Simulation summary

According to RPBE//rev-vdW-DF2, the elementary step AlH(CH$_3$)$_2$Cl* + * → Al(CH$_3$)$_2$Cl* + H* on Al$_3$Ti(110) with Al termination (remark: this method puts whole depositions too far uphill; an adsorbate has partly split) has a reaction energy relative to isolated adsorbed species, without coadsorbate interactions of 0.15 eV.
According to PBEsol ΔSCF on r²SCAN+rVV10 geometries, a surface Zn atom (bonded to 3 O, and to N of the adsorbate; 1.6 Å below the adsorbate-free surface's top heavy atom) beside reacted trisilylamine (split into H8NSi3 (on O and Zn) and H (on Ga)) on clean amorphous InGaZnO$_4$ (coverage 0.86 per nm²) (remark: its lab check passed, but had no case like this; one small patch, and a learned potential made the glass; its calibration, in a metal, may not carry over; other products may be lower) has a Zn 2p3/2 binding energy (referenced to the vacuum level of the adsorbate-free surface, calibrated to one measured line) of 1027.31 eV.
According to a collision-limit estimate on ωB97M-V//PBE0-D3(BJ), the gas-phase reaction CoCp(CO)(NH3) → CoCp(NH3) + CO (remark: not checked against measurements; a ground state's spin is unsure) has a log₁₀ of the upper-bound high-pressure-limit rate coefficient in s⁻¹ at 200 °C of 6.6, a log₁₀ of the upper-bound high-pressure-limit rate coefficient in s⁻¹ at 300 °C of 8.4 and a log₁₀ of the upper-bound high-pressure-limit rate coefficient in s⁻¹ at 400 °C of 9.7.
According to optB88-vdW//r²SCAN+rVV10, pivalic acid adsorbed on a-HfO$_2$ (6.7 OH/nm²) (1.19 nm² cell) (remark: not checked against measurements; one patch of a glass that a learned potential made) has an adsorption energy for molecular (undissociated) adsorption, negative if favorable of -1.57 eV.
At the r²SCAN+rVV10 level, the reaction H2(g) → H* + H* (dissociative adsorption; H goes to the Al adatom and H to the N rest atom) at an adatom and the nearest rest atom (bare Al and bare N) on clean Al-adatom AlN(000$\bar{1}$)-(2×2) surface (1.00 nm² cell) shows a q$_B$(reacting N, TS) of -2.27 e and a q$_B$(reacting Al, TS) of 2.32 e.
At the DFT-r2SCAN level, an O atom (neighbours Ga at 1.86 Å (which has 4 O), In at 2.12 Å (4 O), In at 2.44 Å (6 O), In at 2.49 Å (6 O); 2.95 Å from the defect) at an O vacancy (charge +1; the missing O was bonded to 3 In and 1 Ga; nearest metals Ga at 1.5 Å, In at 1.9 Å, In at 2.3 Å, In at 2.9 Å and Ga at 3.7 Å) in amorphous oxide with a metal composition of In:Ga:Zn = 3:2:1 (remark: not checked against measurements; a learned potential made the glass; this form is never the stable one in HSE06) shows a ¹⁷O isotropic hfcc of -36.5 MHz, a smallest-magnitude principal component of the oxygen-17 hyperfine interaction of -20.8 MHz, a ¹⁷O hyperfine principal value (intermediate in magnitude) of -20.9 MHz and a ¹⁷O hyperfine tensor eigenvalue of greatest magnitude of -67.6 MHz.
According to transition-state theory on rev-vdW-DF2//r²SCAN+rVV10, the reaction [C4H7O]* + Mo(PhEt)2 → [C4H7O]Mo(PhEt)* + PhEt (Mo(PhEt)2 = bis(ethylbenzene)molybdenum) at a full inhibitor layer of butanal (bound by butanal → C4H7O* + ½ H2; 5.6 per nm²), less one molecule per cell, on clean TiN(100) (1.78 nm² cell, gas at 10 Pa) (remark: not checked against measurements; from a constrained structure, not a true saddle; the true top may be higher; with estimated vibrations) has a log10 of the site-normalised net rate (s⁻¹) at 150 °C, parallel reactions not considered of -15.1, a log10 of the site-normalised net rate (s⁻¹) at 250 °C, parallel reactions not considered of -12.0 and a log10 of the site-normalised net rate (s⁻¹) at 350 °C, parallel reactions not considered of -9.9.
At the ωB97M-V//r²SCAN+rVV10 level, EtSH adsorbed on fluorinated bixbyite Y2O3(111), with 3.1 bridging F per nm² (coverage 0.52 per nm², intact) (remark: not checked against measurements; at best metastable, as a reacted form is lower in r2SCAN+rVV10) shows an adsorption energy E$_{ads}$ (negative = exothermic) of -1.01 eV.
At the rev-vdW-DF2 level, Al(N(CH$_3$)$_2$)F/CoAl(110) (Al/Co termination) shows a smallest bond length between Al of the adsorbate and Co of the surface of 2.45 angstrom, a minimum Al-Al bond length between adsorbate and surface of 2.66 angstrom, a smallest bond length between N of the adsorbate and Al of the surface of 2.07 angstrom, an Al-N bond length of the adsorbed species of 1.93 angstrom, a C-N bond length of the adsorbed species of 1.48 angstrom and an Al-F bond length of the adsorbed species of 1.68 angstrom.
According to RPBE, grain-boundary B in bcc W, S3 (111)[1$\bar{1}$0] symmetric tilt boundary (one solute atom per 0.70 nm²) (remark: only its sign in r2SCAN was checked against measurements) has a Rice-Wang ΔW$_{sep}$ per solute, most favorable free-surface site on either side of the fracture (< 0 embrittling) of 1.13 eV.
According to rev-vdW-DF2, an ordered monolayer of the thiol C11H24S (R-SH → RS* + ½ H2, R = undecyl) on clean Cu(100) (3.94 molecules per nm², 1 per cell) (remark: not checked against measurements) has a work function of the bare surface of 4.82 eV.
According to DFT-PBEsol, the TiO$_2$ (rutile) (221)[1$\bar{1}$0] STGB (remark: not checked against measurements; may depend on the cell's size) has a separation energy of 1.19 J/m2.